First-principles data

F3P in R3m by BSE on r2SCAN -> P K-edge linear dichroism 1.88 Mb, E_CBM − E_peak for the first P K-edge XANES peak (BSE) 6.8 eV
F4HP in P2_12_12_1 by BSE on r2SCAN -> P K-edge linear dichroism 1.26 Mb, E_CBM − E_peak for the first P K-edge XANES peak (BSE) 6.7 eV